Calculated properties

At the SCAN+rVV10 level, Se_P in Ba2P [No. 64] (1-in-8 replacement) shows a near-Fermi-level density of states (DOS, window half-width ≈ 0.4 eV) of 0.596 states/eV per atom.